Benchmark for Sr4OBr6 (P63mc)

Density
- expt.: 4.38 g/cm³ (hexagonal, directly measured density)
- expt.: 4.47 g/cm³ (hexagonal, X-ray density)
- calculated, r2SCAN+rVV10: 4.46 g/cm³